Relaxed structures from a DFT study of the aqueous equilibrium [Au(C3H3O4)(H2O)] ⇌ [Au(C3H3O4)(OH)]⁻ + H⁺; ligand, in any protonation state: malonate

They can include metastable forms and fragments. Learned potentials proposed many of the starting structures.

A dissolved species (1 Au, 3 C, 5 H and 5 O atoms, singlet), relaxed in B3LYP-D4 in a continuum of water:
14
pbc="F F F"
Au -1.388 2.131 0.392
O -0.507 0.393 0.97
C 0.153 -0.327 0.135
O 0.314 -0.052 -1.068
C 0.759 -1.58 0.746
C 1.416 -2.577 -0.194
O 1.545 -2.234 -1.463
O 1.825 -3.654 0.212
H 1.527 -1.264 1.473
H -0.005 -2.109 1.334
O -2.368 3.908 -0.081
H 1.12 -1.323 -1.583
H -2.54 3.99 -1.037
H -1.851 4.697 0.164

A dissolved species (1 Au, 3 C, 5 H and 5 O atoms, singlet), relaxed in B3LYP-D4 in a continuum of water:
14
pbc="F F F"
Au -0.606 -0.697 2.067
O -0.069 0.095 0.276
C 0.729 -0.526 -0.552
O 1.238 -1.622 -0.344
C 1.044 0.245 -1.827
C 0.075 1.304 -2.328
O 0.114 1.703 -3.481
O -0.792 1.816 -1.468
H 1.998 0.772 -1.642
H 1.24 -0.463 -2.643
O -1.18 -1.47 3.913
H -0.702 1.328 -0.599
H -2.142 -1.607 3.976
H -0.947 -0.878 4.652

A dissolved species (1 Au, 3 C, 5 H and 5 O atoms, singlet), relaxed in B3LYP-D4 in a continuum of water:
14
pbc="F F F"
Au 1.264 -0.888 -1.713
O -2.442 1.433 1.733
C -1.269 0.864 1.939
O -0.802 0.768 3.063
C -0.516 0.332 0.729
C -1.165 0.482 -0.638
O -0.545 0.029 -1.67
O -2.276 1.034 -0.756
H 0.47 0.823 0.708
H -0.312 -0.737 0.908
O 3.093 -1.858 -1.915
H 3.286 -2.448 -1.163
H 3.843 -1.236 -1.963
H -2.629 1.402 0.736

A dissolved species with 12 outer waters (1 Au, 3 C, 29 H and 17 O atoms, singlet), relaxed in B3LYP-D4 in a continuum of water:
50
pbc="F F F"
Au 0.083 -0.885 0.238
O 1.108 -2.635 0.486
C 1.426 -3.373 -0.514
O 1.101 -3.143 -1.696
C 2.25 -4.594 -0.148
C 2.708 -5.509 -1.272
O 2.338 -5.209 -2.505
O 3.395 -6.492 -1.044
H 3.144 -4.264 0.405
H 1.672 -5.204 0.565
O -0.893 0.917 0.065
H 1.786 -4.364 -2.468
H -0.956 1.107 -0.934
H -0.287 1.622 0.451
O -3.693 0.658 -2.595
H -4.27 1.37 -2.909
H -3.798 0.651 -1.608
O 3.074 1.078 1.377
H 2.93 0.205 1.826
H 3.799 1.498 1.862
O 2.616 -1.337 2.606
H 2.292 -1.936 1.907
H 1.805 -1.108 3.117
O 1.081 3.045 -1.876
H 1.037 3.02 -0.895
H 0.265 2.587 -2.164
O -3.733 0.578 0.141
H -4.187 1.367 0.524
H -2.779 0.732 0.29
O 0.923 2.622 0.906
H 1.719 2.079 1.16
H 0.778 3.258 1.622
O -4.346 2.812 3.881
H -4.453 3.675 4.313
H -3.408 2.594 4.004
O 0.714 -0.739 -3.233
H 0.759 -1.519 -2.645
H 1.502 -0.196 -2.992
O 2.765 0.943 -2.451
H 3.378 1.205 -3.154
H 2.229 1.753 -2.258
O -5.06 2.743 1.212
H -4.794 2.829 2.159
H -4.787 3.576 0.798
O 0.284 -0.584 3.944
H -0.378 -0.522 3.236
H 0.381 0.328 4.262
O -1.029 1.245 -2.503
H -0.505 0.465 -2.817
H -1.984 1.05 -2.675
